Eu3Ta2O8 (space group I41/a), (211) surface
functional: DFT-r2SCAN
specific surface energy: 0.73 J/m2

CsHgP (space group Cmcm)
functional: DFT-HSE06
calculated E_g^dir: 1.58 eV
calculated E_g (with SOC): 0.97 eV

thallium barium tantalum oxide (TlBa₂TaO₆) (space group Fm3̄m, cubic)
functional: DFT-HSE06
calculated E_g^dir: 4.31 eV
volumetric mass density: 8.45 g/cm3
decomposition energy ΔE_d (compound minus competing phases): -34 meV/atom

AgFe2Se3 (space group Pnma)
functional: DFT-r2SCAN
mean atomic volume: 23.5 Å^3/atom

Ge₇Se (space group C2/m, monoclinic), (100) surface plane
functional: DFT-r2SCAN
specific surface energy: 0.15 J/m2

beryllium aluminum boride (BeAlB) (space group F4̄3m, cubic), temperature: 300, grain: 1
functional: DFT-r2SCAN
remark: without scattering by electrons
LTC in the direction of easiest heat flow at room temperature from the phonon Boltzmann equation at the r2SCAN level: 29.23 W/mK
r2SCAN-BTE orientationally averaged lattice thermal conductivity at room temperature in the isotopically pure limit: 29.68 W/mK
a-axis lattice thermal conductivity at room temperature (r2SCAN, phonon BTE): 29.23 W/mK
lattice thermal cond. κ_latt ∥ b (T = 300 K, r2SCAN, Boltzmann eq.): 29.23 W/mK
lattice thermal conductivity along [001] at room temperature obtained by solving the BTE with r2SCAN force constants: 29.23 W/mK

silver indium sulfide (space group R3̄m, rhombohedral), (101̄1) surface plane
functional: DFT-r2SCAN
remark: may be polar
specific surface energy: 0.49 J/m2

potassium zirconium sulfide (KZrS₂) (space group R3̄m, rhombohedral)
functional: DFT-r2SCAN
mean atomic volume: 22.5 Å^3/atom

Cd₂SbI (space group Pna2₁, orthorhombic)
functional: r2SCAN+rVV10
calculated E_g^dir: 1.18 eV

Bi₄Se₅S (space group P2₁/m, monoclinic), (301) surface plane
functional: r2SCAN+rVV10
specific surface energy: 0.32 J/m2

tantalum zinc aluminum silicide (Ta₂Zn₃Al₁₄Si) (space group P4/mmm, tetragonal)
functional: r2SCAN, for the best-conducting or the mean polarisation
lowest plasmon resonance energy (max-conductivity or avg. polarization): 16.88 eV

2H-copper scandium oxide (space group P6₃/mmc, hexagonal), (101̄0) surface plane
functional: DFT-r2SCAN
valence band maximum below the vacuum level: 4.91 eV

Sb₂Br₅Cl (space group P1, triclinic), (010) surface plane
functional: r2SCAN+rVV10
specific surface energy: 0.11 J/m2

zinc chromate (space group Cmcm, orthorhombic)
functional: DFT-HSE06
calculated E_g: 3.38 eV

LiPd₃Ge₂O₆ (space group C2/m, monoclinic)
functional: r2SCAN, from the optical spectrum
conduction-electron plasma energy: 3.76 eV

lithium metathiogermanate (space group Imm2, orthorhombic)
functional: ensemble Monte Carlo (on r2SCAN's valleys corrected by HSE06)
remark: with couplings borrowed from higher states, still rising where the simulation ends
electron peak velocity v_peak: 1.48 10⁷ cm/s